the gas-phase reaction TiBr(OMe)3 → Ti(OMe)3 + Br was studied in PBE0-D3(BJ), where its Ti-Br internuclear distance to the outgoing ligand in the undissociated reactant equals 2.396 Å, its total WMBO to the leaving ligand equals 0.85, its relaxed force constant of the dissociating bond equals 176 N/m, its net charge on the dissociating ligand in the undissociated reactant from Bader analysis equals -0.63 e and its D<sub>e</sub> to unrelaxed fragments equals 415 kJ mol⁻¹.

Within PBE0-D3(BJ), the gas-phase reaction TiBr3 → TiBr2 + Br is found to have a Ti-Br internuclear distance to the outgoing ligand in the undissociated reactant of 2.337 Å, a total WMBO to the leaving ligand of 1.02, a relaxed force constant of the dissociating bond of 209 N/m, a net charge on the dissociating ligand in the undissociated reactant from Bader analysis of -0.57 e and a D<sub>e</sub> to unrelaxed fragments of 396 kJ mol⁻¹.